Calculated properties

crystal, symmetry, functional, result
magnesium aluminum molybdenum sulfide (Mg2Al3MoS8), "R-3m, #166", r2SCAN meta-GGA, ratio of bulk modulus to shear modulus 2.31; longitudinal elastic wave velocity (v_l) 6.80 km/s; transverse speed of sound 3.57 km/s; average elastic wave velocity v_m 3.99 km/s; characteristic Debye temperature Θ 443 K; minimum phonon thermal conductivity 1.1 W/(m K)
Mg11In9Ga4, Cmmm, r2SCAN meta-GGA, In 5s orbital occupancy per atom 1.4; centroid of the occupied In 5s PDOS (E_F = 0) -5.34 eV; In 5p orbital occupancy per atom 2.6; centroid of the occupied In 5p PDOS (E_F = 0) -3.18 eV; Ga 4s orbital occupancy per atom 1.5; centroid of the occupied Ga 4s PDOS (E_F = 0) -6.00 eV
SrLaAsTe, "R3m, #160", r2SCAN+rVV10, ΔH_f -1.86 eV per atom
CaPtAgAl5 intermetallic, "Imm2, #44", r2SCAN meta-GGA, Pt 5d orbital occupancy per atom 9.1; centroid of the occupied Pt 5d PDOS (E_F = 0) -4.48 eV; Ag 4d orbital occupancy per atom 9.7; centroid of the occupied Ag 4d PDOS (E_F = 0) -6.32 eV; Al 3p orbital occupancy per atom 2.3; centroid of the occupied Al 3p PDOS (E_F = 0) -3.67 eV